DFT results

formula & space group & theory & result \\
\hline
Y3RuPt2InSn2 & Amm2 & r2SCAN meta-GGA & field gradient's asymmetry (Ru) 0.09; field gradient Vzz (Pt) 41.9 ×10²¹ V/m²; field gradient's asymmetry (Pt) 0.06 \\
MgHf2Co2Ir2Al & P-4m2 & r2SCAN meta-GGA & field gradient's asymmetry (Co) 0.27 \\
Rb2BiAuCl6 & P1 & r2SCAN+rVV10 & field gradient's asymmetry (Bi) 0.69; field gradient Vzz (Au) -37.4 ×10²¹ V/m²; field gradient's asymmetry (Au) 0.15 \\
GdIrIn & P-62m & r2SCAN meta-GGA & field gradient's asymmetry (Gd) 0.01 \\